DFT results

Formula; Space group; Case; Functional; Remark; Result
Sn2La5Ge; Pbam; (010) surface, d_slab = 6.3 Å; vdW-DF2; -; density of electronic states g(E) within roughly 0.2 eV on either side of the Fermi level 1.247 states/eV per atom
YAg2Al; Fm-3m; (110) surface, 7.1 Å film; hybrid DFT (HSE06); -; density of electronic states g(E) within roughly 0.2 eV on either side of the Fermi level 0.445 states/eV per atom
In2Cu2Sb; C2/m; (100) surface, d_slab = 12.9 Å; DFT (r2SCAN); -; density of electronic states g(E) within roughly 0.2 eV on either side of the Fermi level 0.427 states/eV per atom
ZnLa2Ca; Immm; (001) surface, d_slab = 18.4 Å; N12; -; density of electronic states g(E) within roughly 0.2 eV on either side of the Fermi level 1.704 states/eV per atom
Zn2AuMn; I-4m2; (100) surface, d_slab = 4.0 Å; vdW-DF2; -; "density of electronic states g(E) within roughly 0.2 eV on either side of the Fermi level 0.675 states/eV per atom; maximum local spin moment 4.108 μ_B"
Sc2AgGa2; P4/mbm; (100) surface, 6.7 Å film; vdW-DF3-opt2; -; density of electronic states g(E) within roughly 0.2 eV on either side of the Fermi level 1.165 states/eV per atom
AlGa4In; C2/m; (010) surface, d_slab = 9.6 Å; hybrid DFT (HSE06); doubtful; density of electronic states g(E) within roughly 0.2 eV on either side of the Fermi level 0.268 states/eV per atom
MoZrN; P4/nmm; (100) surface, d_slab = 8.0 Å; DFT (r2SCAN); -; density of electronic states g(E) within roughly 0.2 eV on either side of the Fermi level 0.652 states/eV per atom
La2CuSi2; C2/m; (010) surface, 8.4 Å film; HISS; -; density of electronic states g(E) within roughly 0.2 eV on either side of the Fermi level 0.525 states/eV per atom
ordered MgIn0.75Ga0.25; P4/mmm; (110) surface, d_slab = 6.8 Å; DFT (LDA); -; density of electronic states g(E) within roughly 0.2 eV on either side of the Fermi level 0.504 states/eV per atom
W6Ta; R-3; (10-10) surface, d_slab = 6.8 Å; hybrid DFT (HSE06); -; density of electronic states g(E) within roughly 0.2 eV on either side of the Fermi level 0.657 states/eV per atom
InNiY2; P4/mmm; (110) surface, d_slab = 7.2 Å; DFT (r2SCAN); -; density of electronic states g(E) within roughly 0.2 eV on either side of the Fermi level 0.839 states/eV per atom
ordered Hf2Ge0.5Si0.5; I422; (100) surface, d_slab = 6.5 Å; DFT (r2SCAN); -; density of electronic states g(E) within roughly 0.2 eV on either side of the Fermi level 0.716 states/eV per atom
Ba3As; R-3m; (11-20) surface, d_slab = 4.6 Å; MS-PBEl; -; density of electronic states g(E) within roughly 0.2 eV on either side of the Fermi level 1.373 states/eV per atom
Ca4Mg; P-421c; (001) surface, 11.5 Å film; hybrid DFT (HSE06); -; density of electronic states g(E) within roughly 0.2 eV on either side of the Fermi level 0.834 states/eV per atom
Cu2SrAs2; P4/nmm; (100) surface, d_slab = 4.2 Å; DFT (PBEsol); -; density of electronic states g(E) within roughly 0.2 eV on either side of the Fermi level 0.421 states/eV per atom